* Ga5PBi3Sb in Imm2: hybrid DFT (HSE06) electronic DOS in a window of about ±0.2 eV centered on the Fermi energy 0.023 states/eV per atom
* Y2SeO5 in Aem2: SevenNet-l3i5+D3(BJ) (machine-learned potential) (remark: without LO-TO splitting) highest phonon wavenumber at q = 0 (without LO–TO splitting) 792 cm⁻¹
* NbHfCS in P-6m2: PET-MAD-S 1.6 (machine-learned potential) lowest zone-center optical phonon frequency (negative if imaginary) 76.10 cm⁻¹
* Cu3PtRh2 in Amm2, shear strain of +2.25% between the [100] and [010] directions: hybrid DFT (HSE06) calculated band gap 0.00 eV
* Zn2GeO4 in Imma, on the lattice of Zn2ZrO4: HISS calculated min. direct gap 3.732 eV [expt.: unstrained Zn2GeO4 (willemite, R-3): band gap 4.6 eV]
* TaLi7O6 in R3, +2.4% biaxial strain parallel to (0001), zero out-of-plane strain: DFT (r2SCAN) calculated band gap 4.94 eV
* Al4CuAg2Ir in P3m1: PET-MAD-S 1.6 (machine-learned potential) Hill-averaged shear modulus G_H 42.79 GPa, Young's modulus E in the Hill approximation 115.1 GPa, C11 202.2 GPa, C12 99.72 GPa, C13 67.76 GPa, C33 234.7 GPa
* Au2ZnSnS4 in I-42m: DFT-PBEsol mean atomic volume 22.1 Å^3/atom
* AlB4N5 in R3m, -0.5% (0001) biaxial strain: DFT-PBEsol calculated min. direct gap 3.660 eV
* aluminum arsenate (AlAsO4) in Cmcm: DFT-PBEsol heat of formation -2.02 eV per atom [expt.: AlAsO4 (P3121): formation enthalpy -1431.1 kJ/mol (298.15 K)]
* CuAgNiCo in Pmm2: DFT (r2SCAN) (remark: without LO-TO splitting) highest phonon wavenumber at q = 0 (without LO–TO splitting) 263 cm⁻¹
* alpha-N in Pa-3, at 1 GPa: vdW-DF-cx (remark: doubtful: the result may have an error that comes from the set-up or the analysis) lowest zone-center optical phonon frequency (negative if imaginary) 69.63 cm⁻¹
* SnZnCu2S2Te2 in Fmm2, pressurized to 8 GPa: DFT-PBEsol mean atomic volume 21.2 Å^3/atom
* CdZnMg3 in Cm: DFT (r2SCAN) mean atomic volume 20.8 Å^3/atom
* TaNa3Se4 in I-42m, pressurized to 3 GPa: DFT (r2SCAN) lattice constant c 11.62 Å, crystallographic density D_x 4.084 g/cm3, mean distance to the closest neighbouring atom 2.523 Å, shortest Na–neighbor distance in the first coordination shell 2.736 Å, maximum first-shell bond length around sodium 2.813 Å, ΔV/V -10.38 %
* Co4MoTi5 in P4/mmm, -1.5% (110) biaxial strain: DFT (r2SCAN) (110) out-of-plane strain 1.518 %